DFT results

wurtzite BP | DFT (r2SCAN) | E_form -0.47 eV/atom [expt.: BP (cubic, F-43m): formation enthalpy -115.5 kJ/mol, or -0.5985 eV/atom (298 K)]